optB88-vdW on rev-vdW-DF2 geometries predicts that an ordered monolayer of the thiol C6H6S (R-SH → RS* + H*, R = phenyl, H* on a surface anion) on bare tetragonal SrTiO3(001), TiO2-ended (areal density 4.95 nm⁻², 3-molecule supercell) (remark: this kind of calculation missed its lab check; such changes were mostly too negative; not every molecule is bonded to the surface; protons moved, so the layer isn't quite the equation's product) has a coating-induced vacuum level shift without band bending of 0.39 eV.
harmonic transition-state theory on RPBE//rev-vdW-DF2 gives scission of surface-bound Ru(CO)₄ into surface-bound Ru(CO)₃ and CO on Ru(0001) predosed with O to 5.9 atoms/nm² (cell cross-section 1.02 nm^2) (remark: the layer rearranges into a higher form than its reference, and a lower one may exist; may be too fast, as any rise to the separated fragments isn't counted) a log10 of the forward rate constant in s⁻¹ at 200 °C of 10.9, a log10 of the forward rate constant in s⁻¹ at 300 °C of 11.2, a log10 of the forward rate constant in s⁻¹ at 400 °C of 11.4 and a log10 of the reactive sticking coefficient at 300 °C, neglecting site blocking by the layer of 0.0.
r²SCAN predicts that a Si dangling bond (backed by two Si and one Ge, a model of the Pb1 centre) near the interface of SiO₂/Si₀.₅Ge₀.₅(001) strained to Si (1.0 Å into the Si0.5Ge0.5 from interface 1, total charge 0, reaction: Si• + HCl → Si-Cl + H) (remark: one path at one site in one model; a route with other bond changes is lower; not checked against measurements) has a transition-state energy relative to the isolated neutral dangling bond and gas-phase HCl of 1.59 eV.
r²SCAN with semicore states gives an In atom (bonded to 5 O at 2.00 to 2.39 Å) in amorphous In-Ga-Zn oxide (In:Ga:Zn = 1:2:1) (defect-free, quenched sample 5) (remark: such values missed their lab check, which had only other elements; a learned potential made the glass; the sign means little, as η is near 1) a quadrupole coupling constant C_Q of ¹¹⁵In of 447 MHz.